Calculated properties

When gaseous IrF2 is calculated with ωB97M-V//PBE0-D3(BJ), the energy of the broken-symmetry doublet relative to the quartet is 38.2 kJ/mol.